{"compound": "pristine molybdenum (110) substrate", "system": "surface Mo atom (bonded to 10 Mo, and to O of the adsorbate; level with the adsorbate-free surface's top heavy atom; one of 2 alike) beside intact adsorbed acetone, coverage 0.89 per nm²", "method": "RPBE ΔSCF on r²SCAN+rVV10 geometries", "core-level Mo 3d5/2 binding energy (from the Fermi level, calibrated to one measured line) [eV]": 227.82, "core-level Mo 3d5/2 binding-energy shift (relative to the substrate's own line) [eV]": -0.08}